Simulation summary

Bi2Ti4O11 in C2/m (+0.5% uniaxial strain along [010]) was studied in HSE, where its cell length a equals 14.69 angstrom, its b lattice parameter equals 3.779 angstrom, its unit-cell parameter c equals 10.14 angstrom, its crystal density equals 6.319 g/cm³, its average nearest-neighbour interatomic distance equals 1.935 angstrom and its distance from titanium to the closest atom in its first coordination shell equals 1.782 angstrom. Experimentally, unstrained Bi2Ti4O11 (C2/c) has a density of 6.1 g/cm³ (single crystal, pycnometric). orthorhombic PtSi in Pnma (+3% biaxial strain in the (100) plane) was studied in GGA-PBEsol, where its cell length a equals 5.443 angstrom, its b lattice parameter equals 3.716 angstrom, its unit-cell parameter c equals 6.091 angstrom, its crystal density equals 12.04 g/cm³, its average nearest-neighbour interatomic distance equals 2.417 angstrom and its distance from platinum to the closest atom in its first coordination shell equals 2.417 angstrom. Measurements on PtSi (oP8, Pnma) find a = 5.93 Å (on the paper's own axes). Measurements on unstrained PtSi (Pnma) find a density of 12.4 g/cm³ (300 K). beta-BeO (+2% biaxial strain in the (110) plane) was studied in r²SCAN, where its cell length a equals 4.636 angstrom, its unit-cell parameter c equals 2.739 angstrom, its crystal density equals 2.824 g/cm³, its average nearest-neighbour interatomic distance equals 1.636 angstrom, its distance from oxygen to the closest atom in its first coordination shell equals 1.628 angstrom and its maximum first-shell O–neighbour separation r_max equals 1.688 angstrom. In experiments on unstrained BeO (β, P42/mnm), a = 4.75, c = 2.74 Å. In experiments on unstrained BeO (β, tetragonal, P42/mnm), the density is 2.69 g/cm³ (theoretical density, high-temperature phase). K2NaGaI4 in P2/m was studied in r²SCAN, where its cell length a equals 8.356 angstrom, its b lattice parameter equals 4.809 angstrom, its unit-cell parameter c equals 8.382 angstrom, its crystal density equals 3.544 g/cm³, its average nearest-neighbour interatomic distance equals 3.357 angstrom and its cell angle beta (conventional cell) equals 109.3 degrees.